Calculated properties

At the DFT (r2SCAN) level, the (11-20) Ti3AgS6 surface in R-3 (8.8 Å thick layer) shows a work function Φ of 5.35 eV.
According to PET-OMat-S (machine-learned potential), Re substituting for In in In2S3 in R-3c (1 in 12) has an energy of substitution of 1.38 eV.
At the hybrid DFT (HSE06) level, ScInS2 in R-3m shows a calculated E_g of 0.83 eV.
At the DFT-PBEsol level, a neutral Ta antisite on the W site (Ta_W) (next to 4 Ta, 1 V and 9 W) in TaVW4 in P4/mmm (periodic cell with 24 atoms) shows a DOS within ~0.4 eV of E_F of 0.533 states/eV per atom.
According to DFT (r2SCAN), a neutral O vacancy (next to 2 Zr) in Ba3Zr2TaO9 in P-3m1 (30-atom cell) has an average outward breathing displacement of the defect's nearest neighbours of 0.010 Å and a maximum displacement of a host atom from its unrelaxed position of 0.028 Å.
According to hybrid DFT (HSE06), the (110) LaZnAl surface in Pnma (7.9 Å thick layer) has a DOS within ~0.2 eV of E_F of 0.518 states/eV per atom.
According to DFT (r2SCAN), a substitutional Cu impurity at the vanadium site (Cu_V) in A15 V3Ge (1 out of 24) has a unit-cell edge length a of 4.729 Å, an average distance from the dopant site to its 14 nearest neighbors of 2.775 Å and a change in cell volume per atom of -0.433 %.
According to HISS, the (111) surface of vacancy-ordered double perovskite K2TiCl6 in Fm-3m (22.5 Å film) has an ionization energy of 8.25 eV.
At the DFT (r2SCAN) level, the (11-20) LaIrAs2 surface in R-3m (6.1 Å thick layer) shows a work function Φ of 3.62 eV.
According to vdW-DF-cx, Ti3VTe8 in R-3m has a DOS within ~0.4 eV of E_F of 0.599 states/eV per atom, a spin polarisation near the Fermi level of 25.88 % and a largest on-site spin moment of 1.519 μ_B.
At the AM05 level, a substitutional Ta impurity at the Zr site (Ta_Zr) (15-fold site) in Zr5Ge3 in P6_3/mcm (with 10% tantalum) shows a DOS within ~0.4 eV of E_F of 0.610 states/eV per atom.
At the DFT (r2SCAN) level, a substitutional Sn impurity at the Nb site (Sn_Nb) in Ba4Nb2O9 in P6_3/m (1 out of 4) shows a net spin magnetisation per cell of 1 μ_B and a largest on-site spin moment of 0.194 μ_B.
According to DFT-PBEsol, CsPdTe in C2/m has a DOS within ~0.2 eV of E_F of 0.407 states/eV per atom, a G_VRH of 7.39 GPa, a Young's modulus (Voigt–Reuss–Hill average) of 18.78 GPa, a Poisson's ratio (Hill) of 0.271, a longitudinal sound speed in the polycrystalline material of 1.997 km/s and an isotropic aggregate V_S of 1.120 km/s.
At the MGGAC level, SrScSb in P4/nmm shows a calculated E_g of 0.00 eV.
At the DFT (LDA) level, a substitutional O impurity at the N site (O_N) in Ti4InGeN2 in P-6m2 (1 out of 8) (remark: doubtful: it includes the strain energy of another functional's geometry) shows an energy of substitution of -0.78 eV.
At the SevenNet-0+D3(BJ) (machine-learned potential) level, a substitutional Te impurity at the I site (Te_I) in antimony selenoiodide in P2_1/c (1 out of 12) shows an energy of substitution of 1.11 eV.